First-principles data

| Compound | Space group | Method | Remark | Result |
|---|---|---|---|---|
| MgZnSi2P4 | I-4 | HSE06 | - | valence-band Nv*K* at the HSE06 level 1.0; HSE06 hole effective mass along the lightest direction 0.43 m₀; HSE06-calculated hole mass mh along the highest-mass direction 0.58 m₀; smallest HSE06 direct gap between the top two valence bands near the band edge 0.09 eV; assured p-type complexity factor at the HSE06 level 1.0; assured HSE06 hole DOS effective mass 0.52 m₀ |
| BiCu3Te3 | R-3 | HSE06 | - | valence-band Nv*K* at the HSE06 level 2.0; HSE06 hole effective mass along the lightest direction 0.13 m₀; HSE06-calculated hole mass mh along the highest-mass direction 1.23 m₀; smallest HSE06 direct gap between the top two valence bands near the band edge 0.16 eV; assured p-type complexity factor at the HSE06 level 2.0; assured HSE06 hole DOS effective mass 0.29 m₀ |
| Cd4Te3S | Pmm2 | HSE06 | - | valence-band Nv*K* at the HSE06 level 1.1; HSE06 hole effective mass along the lightest direction 0.19 m₀; HSE06-calculated hole mass mh along the highest-mass direction 1.49 m₀; smallest HSE06 direct gap between the top two valence bands near the band edge 0.11 eV; assured p-type complexity factor at the HSE06 level 1.1; assured HSE06 hole DOS effective mass 0.44 m₀ |
| Ag2CdSnTe3S | Cm | HSE06 | - | valence-band Nv*K* at the HSE06 level 1.1; HSE06 hole effective mass along the lightest direction 0.17 m₀; HSE06-calculated hole mass mh along the highest-mass direction 2.07 m₀; smallest HSE06 direct gap between the top two valence bands near the band edge 0.11 eV; assured p-type complexity factor at the HSE06 level 1.1; assured HSE06 hole DOS effective mass 0.41 m₀ |
| Mg2HgZnSe4 | I-42m | HSE06 | - | valence-band Nv*K* at the HSE06 level 1.3; HSE06 hole effective mass along the lightest direction 0.86 m₀; HSE06-calculated hole mass mh along the highest-mass direction 1.02 m₀; smallest HSE06 direct gap between the top two valence bands near the band edge 0.02 eV; assured p-type complexity factor at the HSE06 level 1.3; assured HSE06 hole DOS effective mass 1.07 m₀ |
| wurtsalt ZnZrN2 | - | HSE06 | - | valence-band Nv*K* at the HSE06 level 1.4; HSE06 hole effective mass along the lightest direction 0.51 m₀; HSE06-calculated hole mass mh along the highest-mass direction 1.71 m₀; smallest HSE06 direct gap between the top two valence bands near the band edge 0.03 eV; assured p-type complexity factor at the HSE06 level 1.4; assured HSE06 hole DOS effective mass 0.84 m₀ |
| Ag2HgGeSe2S2 | C2 | HSE06 | - | valence-band Nv*K* at the HSE06 level 0.9; HSE06 hole effective mass along the lightest direction 0.81 m₀; HSE06-calculated hole mass mh along the highest-mass direction 1.19 m₀; smallest HSE06 direct gap between the top two valence bands near the band edge 0.07 eV; assured p-type complexity factor at the HSE06 level 0.8; assured HSE06 hole DOS effective mass 0.82 m₀ |
| Ag3ZnF6 | P21/c | HSE06 | without spin-orbit coupling | valence-band Nv*K* at the HSE06 level 0.6; HSE06 hole effective mass along the lightest direction 13.25 m₀; smallest HSE06 direct gap between the top two valence bands near the band edge 0.00 eV; assured p-type complexity factor at the HSE06 level 0.6; assured HSE06 hole DOS effective mass 12.40 m₀ |
| Ag3PSe4 | Pmn21 | HSE06 | - | valence-band Nv*K* at the HSE06 level 3.2; HSE06 hole effective mass along the lightest direction 0.61 m₀; HSE06-calculated hole mass mh along the highest-mass direction 5.26 m₀; smallest HSE06 direct gap between the top two valence bands near the band edge 0.00 eV; assured p-type complexity factor at the HSE06 level 3.2; assured HSE06 hole DOS effective mass 2.53 m₀ |
| silicon monotelluride | Cmc2_1 | HSE06 | - | valence-band Nv*K* at the HSE06 level 2.9; HSE06 hole effective mass along the lightest direction 0.31 m₀; HSE06-calculated hole mass mh along the highest-mass direction 2.16 m₀; smallest HSE06 direct gap between the top two valence bands near the band edge 0.44 eV; assured p-type complexity factor at the HSE06 level 2.8; assured HSE06 hole DOS effective mass 1.24 m₀ |
| defect chalcopyrite CdIn2Se4 | I-4 | HSE06 | - | valence-band Nv*K* at the HSE06 level 0.8; HSE06 hole effective mass along the lightest direction 0.65 m₀; HSE06-calculated hole mass mh along the highest-mass direction 0.91 m₀; smallest HSE06 direct gap between the top two valence bands near the band edge 0.07 eV; assured p-type complexity factor at the HSE06 level 0.8; assured HSE06 hole DOS effective mass 0.61 m₀ |
| InGa3N4 | Cm | HSE06 | - | valence-band Nv*K* at the HSE06 level 1.4; HSE06 hole effective mass along the lightest direction 0.53 m₀; HSE06-calculated hole mass mh along the highest-mass direction 2.49 m₀; smallest HSE06 direct gap between the top two valence bands near the band edge 0.05 eV; assured p-type complexity factor at the HSE06 level 1.4; assured HSE06 hole DOS effective mass 1.32 m₀ |
| Ag3SbTe3 | R-3 | HSE06 | - | valence-band Nv*K* at the HSE06 level 6.6; HSE06 hole effective mass along the lightest direction 0.44 m₀; HSE06-calculated hole mass mh along the highest-mass direction 0.45 m₀; smallest HSE06 direct gap between the top two valence bands near the band edge 0.25 eV; assured p-type complexity factor at the HSE06 level 6.6; assured HSE06 hole DOS effective mass 1.57 m₀ |
| BeTe | F-43m | HSE06 | - | valence-band Nv*K* at the HSE06 level 2.2; HSE06 hole effective mass along the lightest direction 0.37 m₀; HSE06-calculated hole mass mh along the highest-mass direction 0.37 m₀; smallest HSE06 direct gap between the top two valence bands near the band edge 0.00 eV; assured p-type complexity factor at the HSE06 level 2.2; assured HSE06 hole DOS effective mass 0.63 m₀ |
| Ga2SiTe | I-42d | HSE06 | - | valence-band Nv*K* at the HSE06 level 0.8; HSE06 hole effective mass along the lightest direction 0.33 m₀; HSE06-calculated hole mass mh along the highest-mass direction 0.43 m₀; smallest HSE06 direct gap between the top two valence bands near the band edge 0.07 eV; assured p-type complexity factor at the HSE06 level 0.8; assured HSE06 hole DOS effective mass 0.31 m₀ |
| SrZnAsF | P4/nmm | HSE06 | - | valence-band Nv*K* at the HSE06 level 3.0; HSE06 hole effective mass along the lightest direction 0.36 m₀; smallest HSE06 direct gap between the top two valence bands near the band edge 0.18 eV; assured p-type complexity factor at the HSE06 level 3.0; assured HSE06 hole DOS effective mass 1.10 m₀ |